CoNdSi3(101) slab (I4mm), terminated by Nd over Si by r2SCAN meta-GGA -> work function 2.20 eV
Ba3Lu2O6(101) slab (I4/mmm), terminated by LuO over O, from the bulk band edges by r2SCAN meta-GGA -> electron affinity 1.33 eV
Ga2S2Te(110) slab (I41md), terminated by Ga over half a layer of S and Te by r²SCAN+rVV10 -> outer atoms move out from slab middle (Ga) -0.53 Å
Ba3Ga10GeO20(110) slab (C2/m), terminated by O over Ga and O, from the bulk band edges by HSE06 hybrid DFT -> electron affinity 3.18 eV
Na8GeAs4 (Fd-3m), Ge on As's site, in the growth that favours it most by r²SCAN with HSE06 band edges -> formation energy with Fermi level in mid gap 0.87 eV
NdZnAsO (P4/nmm), (100) surface, ending in NdZnAsO over NdZnAsO, from the bulk band edges by r2SCAN meta-GGA (remark: 4f levels left out) -> ionization energy 3.91 eV
Bi2Al4O9 (Pbam), Al on Bi's site, in the growth that favours it most by r²SCAN with HSE06 band edges (remark: further charges may be stable) -> formation energy with Fermi level at valence band top (charge 0) 1.63 eV, formation energy with Fermi level at valence band top (charge -1) 5.85 eV
B2 CaPd(111) slab, terminated by half a layer of Ca over Pd by r2SCAN meta-GGA -> surface energy 0.98 J/m²
α-Al2O3 (R-3c), Fe on Al's site by HSE06 hybrid DFT -> zero phonon line (hole capture at charge -1) 4.14 eV, relaxation energy (hole capture at charge -1) 1.11 eV, mean phonon energy (hole capture at charge -1) 90 meV, lower bound on the Huang Rhys factor (hole capture at charge -1) 12.3, classical barrier to nonradiative capture (hole capture at charge -1) 2.08 eV, emission peak if radiative (hole capture at charge -1) 3.03 eV
AlGa2Ti3(110) slab (Cmmm), terminated by Al over Ti and, on the other side, terminated by Ti over Ga, Ti and Ga by r2SCAN meta-GGA -> mean surface energy 1.97 J/m², mean tensile surface stress averaged over directions 2.0 N/m
ordered In0.5Al0.5N (Pmc21), N_In by r²SCAN with HSE06 band edges -> transition level above valence band (+2/+1) 0.67 eV, transition level below conduction band (+2/+1) 1.83 eV, transition level above valence band (0/-1) 2.02 eV, transition level below conduction band (0/-1) 0.49 eV
lisiguangite (BiCuPtS3), N_S, on the 4a site, fractional coordinates 0.24, 0.13, 0.91 by r²SCAN with HSE06 band edges -> transition level above valence band (0/-1) 0.01 eV, transition level below conduction band (0/-1) 1.26 eV